Simulation summary

According to r²SCAN, a (11-20) slab of CsSrBr3 (cesium strontium bromide) (space group R3c, No. 161) (4.2 Å film) (remark: doubtful: it includes the strain energy of another functional's geometry) has a γ_surf of 0.2 J/m².